When the (010) surface of La5PAs4 (Immm) (12.2 Å film) is calculated with rev-vdW-DF2, the work function Φ is 3.9 eV.

We ran HSE06 on cubic Ca1 H2 (Fm-3m, no. 225) and found that its cell parameter a is 5.426 Å, its calculated density is 1.750 g/cm^3, its average nearest-neighbor distance ⟨d<sub>NN</sub>⟩ is 2.349 Å and its mean nearest-neighbour (NN) distance of hydrogen for a coordination number of 4 is 2.349 Å. Experiment gives Ca1 H2 (orthorhombic, Pnma) a density of 1.9 g/cm³ (calculated from unit cell).

We ran r2SCAN on YRh5SnP2 (P4/mmm) and found that its cell parameter a is 4.014 Å and its lattice constant c is 8.596 Å.

We ran r2SCAN+D3(BJ) on Br replacing Se (Br<sub>Se</sub>) in trigonal Pt5 S8 Se2 (P-3m1, no. 164) (sublattice concentration 1/6) and found that its cell parameter a is 3.577 Å, its lattice constant c is 26.08 Å, its average bond length at the dopant site (3 nearest neighbors) is 2.669 Å and its change in average atomic volume is 1.145 %.